Calculated properties

| Formula | Functional | Remark | Segregation energy from the same defect in bulk TaN (negative if bound) [eV] |
|---|---|---|---|
| diffusion of the interstitial Al along the (11-22) twin boundary in WC-type TaN | r²SCAN | not checked against measurements; some host atoms leave their sites in the lowest form | -9.44 |